1. BaLaPd2P2 [P-3m1], (11-20) surface, 6.3 Å film: MACE-MPA-0 (machine-learned potential) surface energy 1.0 J/m2
2. Cs2CaClI3 [Immm], (010) surface, 15.1 Å film: r²SCAN surface energy 0.1 J/m2
3. calcium nitride (Ca₃N₂) [C2/m, monoclinic], (001) face, film 15.1 angstroms in thickness: GGA-PBEsol surface energy 1.5 J/m2
4. Hf4RuZn3 [P4/mmm], (110) surface, 11.5 Å film: LDA (remark: doubtful: it includes the strain energy of another functional's geometry) surface energy 2.4 J/m2
5. ZnAu₃Y₄ [P4/mmm, tetragonal], (110) face, film 10.1 angstroms in thickness: r2SCAN+SOC (remark: doubtful: it includes the strain energy of another functional's geometry) surface energy 1.1 J/m2
6. TaWN [P31m], (10-10) surface, 18.0 Å film: r2SCAN+D3(BJ)-ATM surface energy 2.9 J/m2
7. Ni2AuSn2Sb2 [R-3m], (10-11) surface, 7.3 Å film: r²SCAN surface energy 0.5 J/m2
8. SnPb₄SSe₄ [I4/m, tetragonal], (100) face, film 9.5 angstroms in thickness: MS-B86bl (remark: doubtful: it includes the strain energy of another functional's geometry) surface energy 0.2 J/m2
9. Y₂CF₂ [P-3m1, trigonal], (11-20) face, film 7.3 angstroms in thickness: HSE surface energy 1.5 J/m2
10. GaNi₂Mg [P4/mmm, tetragonal], (110) face, film 6.2 angstroms in thickness: LDA (remark: doubtful: it includes the strain energy of another functional's geometry) surface energy 1.5 J/m2
11. Al₄PtSi [R-3m, rhombohedral], (10-10) face, film 4.9 angstroms in thickness: HSE (remark: doubtful: it includes the strain energy of another functional's geometry) surface energy 1.2 J/m2
12. HfGa₂CdO₆ [P-3m1, trigonal], (11-20) face, film 5.1 angstroms in thickness: HISS (remark: doubtful: it includes the strain energy of another functional's geometry) surface energy 1.0 J/m2
13. SnGa₂Co₂ [P-3m1, trigonal], (0001) face, film 14.6 angstroms in thickness: r2SCAN+rVV10 surface energy 1.9 J/m2
14. GaNi₂Sc [Fm-3m, cubic], (110) face, film 8.4 angstroms in thickness: r2SCAN+rVV10 surface energy 1.7 J/m2
15. Ti₂HfSiC₄ [P3m1, trigonal], (11-20) face, film 5.0 angstroms in thickness: r2SCAN+rVV10 (remark: doubtful: it includes the strain energy of another functional's geometry) surface energy 2.2 J/m2
16. Sc₃Si [Pnma, orthorhombic], (100) face, film 10.7 angstroms in thickness: MACE-MPA-0 (machine-learned potential) surface energy 1.5 J/m2